Computed values

## WCl5 adsorbed on the fluorinated m-ZrO2(-111) surface with a surface F density of 18.0 nm⁻², molecular adsorption, coverage 0.75 nm⁻²
HSE06-D3//r2SCAN+rVV10 results
remark: not checked against measurements; the surface is metastable, as it has a lower form; a bond of the surface opens
E_ads (negative for stable adsorption): -1.27 eV

## oxidation of the Ge–Ge bond in the Ge model cluster GeH2(GeH3)-GeH3 by aqueous H2O2, 1 extra explicit H2O, 1 M etchant, one-step oxidation
ωB97M-V/SMD//B3LYP-D4 results
remark: this method missed its lab check; the change with temperature is unreliable; ωB97M-V's barriers for Ge and SiGe are far above those from measured etch rates
Gibbs free energy barrier at 80 °C (largest rise from the reactants or any preceding minimum): 190.6 kJ/mol
base-10 logarithm of the per-bond Eyring rate in s⁻¹ at 80 °C and an etchant concentration of 1 mol L⁻¹: -15.3

## BN [F-43m], vacant B site (VB), total magnetic moment 2 μB for q = -1 and 1 μB for q = -2
HSE06 + one-dimensional multiphonon theory results
remark: the carrier changes its orbital on the way; from an extrapolated curve; other routes probably dominate; such values missed their lab check badly, and real capture can be far faster
direct multiphonon hole capture cross-section at room temperature, charge state -2: 4.9e-23 cm²
direct multiphonon hole capture cross-section at 150 K, charge state -2: 8.8e-23 cm²
direct multiphonon hole capture cross-section at 450 K, charge state -2: 5.1e-23 cm²
Cp (300 K, direct multiphonon capture, defect charge q = -2 before capture): 5.7e-16 cm³/s
apparent activation energy Eσ for hole capture at charge -2, from the cross-section near 300 K: -0.01 eV

## freestanding (0001)-oriented film of wurtzite GaN (P63mc, 7 cation layers thick), p(2×2), +P face capped with 3 OH⁻ and −P face with 3 H⁺, 1 Al on Ga sites per 35 Å², dopants in the central layers
PBEsol on r2SCAN+rVV10 geometries results
remark: not checked against measurements
solution energy (taking up wurtzite AlN and giving off wurtzite GaN): 0.039 eV per Al